DFT results

fergusonite LuTaO₄ [C2/c, No. 15], -1.5% uniaxial strain along [001], other dimensions held
functional: r2SCAN
remark: without LO-TO splitting
top zone-centre optical mode: 836 cm⁻¹